Calculated properties

cubic Ti1 V3 in Fm3̄m, #225, magnesium at the titanium position, 1 of 8 replaced by PET-OMat-S (machine-learned potential) -> energy of substitution 1.1 eV
rhombohedral Mg1 Pb1 S2 in R3̄m, #166 by GGA-PBEsol -> cell volume per atom 22 Å3/atom
trigonal Cl6 Mn1 Ni1 in P3̄1m, #162, neutral interstitial hydrogen atom, simulation box of 24 atoms by r²SCAN+rVV10 -> maximum host-atom displacement 0.427 Å
rhombohedral F1 K1 O6 Te3 in R3̄, #148, barium at the potassium position, 1 of 4 replaced by PET-OMat-S+D3(BJ) (machine-learned potential) -> energy of substitution -2.4 eV
orthorhombic Co1 Ge3 Pd3 Zr2 in Amm2, #38 by r²SCAN -> a-axis lattice constant 3.995 Å, b lattice parameter 10.65 Å, lattice constant c 6.791 Å, D_calc 8.950 g/cm^3, average nearest-neighbor distance ⟨d_NN⟩ 2.580 Å, average distance from Pd to its 10 nearest neighbors 2.756 Å
PtNiGe2 in P21/m, Au substituting for Pt, 12.5% Au by r²SCAN -> a-axis lattice constant 5.448 Å, b lattice parameter 3.629 Å, lattice constant c 6.077 Å, average distance from the impurity site to the 10 nearest atoms 2.742 Å, volume change per atom 0.771 %
cubic Al6 B1 Ga1 N8 in F4̄3m, #216 by mBEEF -> calculated largest spacing between adjacent energy levels near the Fermi level 4.027 eV, calculated energy of the lowest unoccupied state relative to the highest occupied state 4.027 eV
monoclinic Hf1 Se3 Te1 Ti1 in P2₁/m, #11, tantalum at the titanium position, 1 of 4 replaced by optB88-vdW (remark: doubtful: it includes the strain energy of another functional's geometry) -> energy of substitution 1.1 eV